First-principles data

LAK + Boltzmann transport with a constant relaxation time gives tetragonal CaIrSi₃ (space group I4mm) (r2SCAN-relaxed structure) (remark: the same calculation in r2SCAN missed its lab check on Hall coefficients for a constant mean free path) an ordinary RH (B ∥ a, B → 0, 295 K) of 2.99 ×10⁻¹⁰ m³/C, a low-field ordinary Hall coefficient RH at 295 K for B ∥ c of -0.663 ×10⁻¹⁰ m³/C and a directionally averaged low-field Hall coefficient R0 at T = 295 K of 1.77 ×10⁻¹⁰ m³/C. ωB97M-V//ωB97X-D3(BJ) gives the gas-phase dissociative ionization e⁻ + TeCl3 → TeCl2 + Cl⁺ + 2 e⁻ (remark: not checked against measurements) a thermochemical onset at 0 K of 14.52 eV. DD-PBE0 on r²SCAN geometries predicts that an extra Mo atom in borosilicate glass with four B to 15 Si (mean of per-cell minimum-energy sites) (remark: not checked against measurements; the glass is a bond-switching model) has a (3+/2+) triple donor level above the valence band of 2.22 eV, a (2+/+) double donor level above the valence band of 4.63 eV and a (+/0) donor level above the valence band of 7.07 eV. transition-state theory on optB88-vdW//r²SCAN+rVV10 gives tricarbonyl(trimethylenemethane)ruthenium adsorbed on a full inhibitor layer of trichloro(propyl)silane (bound by Si(nPr)Cl3 → SiC3H7Cl* + 2 Cl*; 1.3 per nm²), less one molecule per cell, on bare Ru(0001) (1.57 nm² cell) (remark: not checked against measurements; with estimated vibrations) an Ea(molecular desorption, 250 °C) in the Arrhenius rate law of 3.09 eV, a log10 of the rate constant for non-dissociative desorption in s⁻¹ at 150 °C of -18.7, a log10 of the rate constant for non-dissociative desorption in s⁻¹ at 250 °C of -11.6 and a log10 of the rate constant for non-dissociative desorption in s⁻¹ at 350 °C of -6.9. transition-state theory on optB88-vdW//r²SCAN+rVV10 predicts that the reaction Mo(NtBu)2(NMe2)2 → Mo(NtBu)(NMe2)2* + NtBu* (Mo(NtBu)2(NMe2)2 = bis(tert-butylimido)bis(dimethylamido)molybdenum) at a full inhibitor layer of butylphosphonic acid (bound by BuPO3H2 → PC4H10O3* + ½ H2; 5.9 per nm²) on bare Mo(110) slab (1.54 nm² slab cell, gas phase at 10 Pa) (remark: not checked against measurements; a structure isn't fully relaxed; a surface atom is drawn up, over an unknown barrier; from a constrained structure, not a true saddle; its electronic state is in doubt; with estimated vibrations) has a lg(k/s⁻¹) for the reaction starting from the adsorbed state, 250 °C of -62.3. DD-PBE0 on HSE06 geometries predicts that the C_O–Vac_O complex in monoclinic ZrO₂ (charge -1, spin 1/2, on the O site with 4 Zr at a mean 2.21 Å and the O site with 3 Zr at a mean 2.09 Å, about C1 symmetry, nucleus: Zr with 5 O at 2.11 to 2.20 Å and 1 C at 2.12 Å, 4.15 Å from the atom with the most spin) (remark: not checked against measurements; the sign means little, as η is near 1) has a CQ(⁹¹Zr) of 59.6 MHz. rev-vdW-DF2 gives C₂H₂ adsorbed on Si-terminated t-MoSi₂(112) (remark: this method missed its lab check) an E_ads (negative if bound) of -2.32 eV and a formation energy (reference species: CH₄(g), H₂(g)) of 2.18 eV. HSE06 hybrid DFT predicts that a substitutional nitrogen impurity (N_O) in amorphous In₂O₃ (O site, originally CN = 4 with r(O–In) = 2.09, 2.14, 2.21, 2.27 Å) (remark: a learned potential made the glass; not checked against measurements, and a related check on crystals missed; one site in one model) has a (+/−) transition level above the valence band of 1.73 eV. RPBE at r²SCAN's lattice predicts that the Oᵢ–Oᵢ complex in 4H-SiC (space group P6₃mc) (4H structure, net charge -2, Cs-symmetric geometry) has an O–C bond length at the defect of 1.443 Å and an average O–Si distance over 2 Si neighbors of the defect O atom closest to Si of 1.791 Å. HSE06//r²SCAN+rVV10 gives the removal of one surface atom as H2O(g) on hydroxylated anatase TiO2(001), with 4.7 terminal OH per nm², after adsorbing 4.7 HF per nm² (1.28 nm² cell) (remark: not checked against measurements; a rebuilt layer, which a real surface needn't reach; an upper bound) a removal energy at the easiest site found, with any ligands taken from the surface of 0.78 eV. r2SCAN meta-GGA predicts that the Vac_O–Hᵢ complex in beta-Ga₂O₃ (defect charge +1, O site with coordination number 3, local symmetry Cs) (remark: the H fills the vacancy) has a H–Ga bond length at the defect of 1.627 Å and a net μ_spin of 0 Bohr magnetons. r²SCAN+rVV10 gives H2 adsorbed on model SiOCH (amorphous SiO₂, methylated, Si-CH₃: 2.8/nm², OH: 1.4/nm²) after the step MoO₂Br₂ + O-H* → O-MoO₂Br* + HBr (lateral cell area: 1.45 nm²) (remark: one patch of a glass that a learned potential made; the slab may have a lower form) a change in surface dipole moment per simulation cell upon adsorption (positive when its positive end faces outward) of -0.13 e Å, a zero-point correction to the adsorption energy, ΔE_ZPE of 0.05 eV and an entropy of adsorption in the harmonic approximation at 250 °C and 1 bar of -63 J/(mol K). r2SCAN meta-GGA gives a vacancy of Ge in diamond-cubic Ge (space group Fd-3m) (net spin 1 μB at charge -3 and 0 μB at charge -4) (remark: one charge would lose its carrier to a band; depends on the cell's size) a mass-weighted lattice relaxation ΔQ between the -3 and -4 charge states of 1.66 amu^½ Å and a ΔR_max between charge states -3 and -4 of 0.07 Å. r²SCAN+rVV10 gives Sc-doped monoclinic ZrO₂ (P21/c) with 6.25% of cation sites doped, charge-compensating O vacancies on 1.56% of O sites and uncompensated O vacancies on a further 1.56% (zero pressure, one Zr₃₀Sc₂O₆₂ SQS) a crystallographic density of 5.670 g/cm^3 and an effective polar phonon frequency of 352 cm^-1. B2GP-PLYP-D3(BJ)//ωB97X-D3(BJ) predicts that the dissociative attachment of a free electron to RhF₂(OH) (gas phase, products RhF(OH)⁻ and F) (remark: not checked against measurements) has a thermochemical onset at 0 K of 0.66 eV. ωB97M-V//ωB97X-D3(BJ) gives the gas-phase ion-pair formation e⁻ + BMe2F → BMeF⁺ + CH3⁻ + e⁻ (remark: not checked against measurements) a thermochemical onset at 0 K of 11.31 eV. RPBE//rev-vdW-DF2 predicts that the reaction cyclo[C(O)CH2CHCHCHCHCHCH]* → cyclo[C(O)CHCHCHCHCHCHCH]* + H* on Cu(111) has a transition-state energy referenced to the vapor-phase reactant of 2.04 eV. transition-state theory on optB88-vdW//r²SCAN+rVV10 predicts that the reaction Ru(C6H6)(chd) → Ru(chd)* + C6H6* (Ru(C6H6)(chd) = (benzene)(1,3-cyclohexadiene)ruthenium) at a full inhibitor layer of acetic acid (bound by AcOH → C2H3O2* + ½ H2; 5.6 per nm²) on TiN(100) (clean surface) (1.78 nm² slab cell, gas phase at 10 Pa) (remark: not checked against measurements; from a constrained structure, not a true saddle; the final products' energy is unknown; with estimated vibrations) has a log10 of the net rate per site in s⁻¹ at 150 °C, ignoring competing reactions of -65.9, a log10 of the net rate per site in s⁻¹ at 250 °C, ignoring competing reactions of -53.5 and a log10 of the net rate per site in s⁻¹ at 350 °C, ignoring competing reactions of -45.1. B3LYP-D4/C-PCM gives TS2 for cleavage of the Ga–P bond of the GaP model cluster Ga(OH)₂(H₂O)-PH₂ by HBr in water (3 further explicit waters, etchant at 1 mol/L, its parts already together, a path on which the metal first binds the new group; at this point: 3 H transfers) a Ga–P(leaving group) distance of 2.370 Å and an imaginary frequency (absolute value) of 1113 cm^-1. r²SCAN+rVV10 predicts that a stack of two antiparallel PtS₂ monolayers slipping from the AbC AcB to the AbC BaC stacking sequence (site letters run upward through the stack, cations lowercase and anions uppercase) (remark: not checked against measurements) has a shear domain wall energy γDW from the Frenkel-Kontorova model of 0.917 eV/nm, a Frenkel-Kontorova tensile soliton energy of 1.525 eV/nm and a tensile domain wall width (Frenkel-Kontorova model) of 5.48 nm. PBEsol ΔSCF on r²SCAN+rVV10 geometries predicts that a surface Zn atom (bonded to 3 O, and to C of the adsorbate; 1.7 Å below the adsorbate-free surface's top heavy atom) beside reacted AlMe3 (split into C2H6Al (on O and Zn) and CH3 (on In)) on clean amorphous InGaZnO₄ surface (surface concentration Γ = 0.86 nm⁻²) (remark: its lab check passed, but had no case like this; one small patch, and a learned potential made the glass; its calibration, in a metal, may not carry over; other products may be lower) has a Zn 2p3/2 core ionization energy (relative to the vacuum level of the surface with no adsorbate, calibrated using one experimental peak) of 1027.81 eV. DFT-LDA gives zinc blende AlN with In on 33.3% of the cation sites (stress-free, one quasi-random Al32In16N48 cell) (remark: not checked against measurements) an energy relative to the wurtzite-type (B4) structure of 14.4 meV per formula unit. TASK on r²SCAN geometries predicts that In₂O₃ (cubic, Ia-3) with 6.25% Sn occupancy of the In sublattice (1.9×10²¹ cm⁻³) (ordered array of neutral impurities, 6 nearest-neighbor O, pure host's r2SCAN lattice, local symmetry -3, spin-orbit coupling neglected) (remark: not checked against measurements; another form is close in energy, and other methods may prefer it) has a Fermi level relative to the conduction band minimum of 1.607 eV. ωB97M-V//ωB97X-D3(BJ) gives gaseous COBr2 (name: carbonyl bromide) (remark: not checked against measurements; spin-contaminated) a VDE (anion) of 3.79 eV. RPBE//rev-vdW-DF2 gives CH₂NH₂* → CH₂* + NH₂* on the Si-terminated C49-TiSi₂(021) surface (a < c < b) an activation energy from the adsorbed reactant of 1.60 eV. LAK on r²SCAN geometries gives an O vacancy (charge +1; the missing O was bonded to 4 In; nearest metals In at 2.0 Å, In at 2.4 Å, In at 2.6 Å, In at 2.6 Å and Zn at 3.3 Å) in amorphous indium gallium zinc oxide with an atomic ratio of In:Ga:Zn = 5:1:3 (remark: not checked against measurements; a learned potential made the glass; it may ionize in a larger cell) a standard deviation of the full EPR spectrum due to In, Ga and H hyperfine splittings of 388.1 mT, a standard deviation of the complete electron paramagnetic resonance line shape from hyperfine coupling to all indium, gallium and hydrogen nuclei but the single largest contributor of 20.8 mT and a participation ratio (PR) of the spin density as a fraction of a roughly 170-atom cell of 0.042. one-shot HSE06 on r²SCAN+rVV10 orbitals and geometries gives a freestanding (110)-oriented tetragonal Hf₀.₅Zr₀.₅O₂ (P42/nmc) thin film with a thickness of 6 cation layers (orientation given in the axes of a 3.6 × 3.6 × 5.2 Å cell, Hf planes alternating with Zr planes, both faces clean) (remark: not checked against measurements; it may have no barrier to the lower form; only metastable; the k-mesh can miss a band edge) an average ionization potential of the two surfaces of 8.21 eV, an Eea averaged over the two sides of 3.19 eV and a calculated electronic band gap (counting any surface states) of 5.01 eV. RPBE ΔSCF on r²SCAN+rVV10 geometries predicts that a Cl atom (in Cl2HSi; bonded to Si, and to W of the surface) of reacted SiHCl3 (split into Cl2HSi (on W) and Cl (on W)) on W(110) (clean surface) (surface concentration Γ = 0.88 nm⁻²) (remark: not checked against measurements; other products may be lower) has a Cl 2p3/2 BE shift (after adding the work function of the surface without adsorbates, reference: Cl attached to Si in SiHCl₃ vapor) of -3.08 eV. r²SCAN + Landauer transport gives the Σ7 (321)[-111] symmetric tilt grain boundary in rock-salt TiC (remark: this method missed its lab check on pure metals' clean boundaries) a Sharvin-corrected specific resistance of 18.7 fΩ m², an average reflection probability R of 85.9 % and a Landauer conductance per unit area of 0.04593 ×10¹⁵ S/m². r2SCAN meta-GGA gives the Ni_Ta defect in trigonal Ta₂N (space group P-31m) (chemical-potential range limited by precipitation of the pure elements or by vacancies forming spontaneously, without other compounds as competing phases) (remark: not checked against measurements) a dissolution energy of Ni from bulk Ni (Ta-rich) of 2.30 eV and a dissolution energy of Ni from bulk Ni (N-rich) of 0.76 eV. DFT-LDA predicts that a rutile (110) TiO₂/SiO₂ SL (1 and 3 cation planes in turn, stress-free, space group Pmc21, the ideal rutile cell's axes a ≤ b, single domain at 0 K and fixed strain) (remark: the same calculation in r2SCAN+rVV10 missed its lab check; undoped rutile TiO2 comes out much too soft) has an average static dielectric constant of 18.5, an out-of-plane static dielectric constant of 16.2, a static dielectric constant ε0 in the a direction of 17.4, a static dielectric constant along b of 17.4 and a static dielectric constant along c of 20.7. r2SCAN meta-GGA predicts that a dangling bond on twofold Si-coordinated N with F added near the Si₄O₅N₂/Si(001) interface (distance from interface 2 into the amorphous Si₄O₅N₂: 3.7 Å) (remark: one site in one model; the site was built around H, so may be tight; a lower structure may be missing; not checked against measurements) has a binding energy (positive if bound) relative to interstitial F 4.7 Å into the amorphous Si4O5N2 (Fermi level at the VBM of Si) of -0.98 eV, a binding energy (positive if bound) relative to interstitial F 4.7 Å into the amorphous Si4O5N2 (Fermi level at mid-gap of Si) of -1.74 eV and a binding energy (positive if bound) relative to interstitial F 4.7 Å into the amorphous Si4O5N2 (Fermi level at the CBM of Si) of -2.50 eV.